First-principles data

At the DFT (r2SCAN) level, CaIrO4 [P21] shows an electron occupation of the 5d subshell per iridium atom of 6.1, an occupied Ir 5d band center relative to the Fermi level of -5.00 eV, an electron occupation of the 2p subshell per oxygen atom of 4.9 and an occupied O 2p band center relative to the Fermi level of -3.39 eV. At the r2SCAN+rVV10 level, C5H5BF4KNO [Pbcm, orthorhombic] shows an electron occupation of the 2p subshell per fluorine atom of 5.5 and a centre of gravity of the occupied F 2p states with respect to the top of the valence band of -4.35 eV.